Simulation summary

Compound  Symmetry  Functional  Result
SrLaAu4  Imm2  PBEsol  logarithmic mean energy of the phonons that couple 6.6 meV; London penetration depth without defects 62 nm; coherence length without defects 1226 nm; product of λ and the phonons' mean square energy 34 meV²
lanthanum disilicide  P6/mmm  PBEsol  logarithmic mean energy of the phonons that couple 17.5 meV; London penetration depth without defects 45 nm; coherence length without defects 40 nm; spread of the superconducting gap over the Fermi surface 21 %; product of λ and the phonons' mean square energy 580 meV²
LiPdGa2  Fm-3m  PBEsol  logarithmic mean energy of the phonons that couple 11.8 meV; London penetration depth without defects 33 nm; coherence length without defects 3169 nm; product of λ and the phonons' mean square energy 125 meV²; thermodynamic critical field at 0 K 2 mT
ScBeZn  Imma  PBEsol  logarithmic mean energy of the phonons that couple 21.6 meV; London penetration depth without defects 61 nm; coherence length without defects 181 nm; spread of the superconducting gap over the Fermi surface 58 %; product of λ and the phonons' mean square energy 364 meV²
PtTl2  I4/mcm  PBEsol  logarithmic mean energy of the phonons that couple 6.2 meV; London penetration depth without defects 48 nm; coherence length without defects 573 nm; spread of the superconducting gap over the Fermi surface 36 %; product of λ and the phonons' mean square energy 33 meV²
Th3Si4  P-4m2  PBEsol  logarithmic mean energy of the phonons that couple 16.6 meV; London penetration depth without defects 69 nm; coherence length without defects 151 nm; spread of the superconducting gap over the Fermi surface 57 %; product of λ and the phonons' mean square energy 283 meV²
LuAu2In  Fm-3m  PBEsol  logarithmic mean energy of the phonons that couple 6.3 meV; London penetration depth without defects 38 nm; coherence length without defects 672 nm; spread of the superconducting gap over the Fermi surface 40 %; product of λ and the phonons' mean square energy 44 meV²
NiAs-type ScTe  P63/mmc  PBEsol  logarithmic mean energy of the phonons that couple 13.1 meV; London penetration depth without defects 71 nm; coherence length without defects 3250 nm; product of λ and the phonons' mean square energy 107 meV²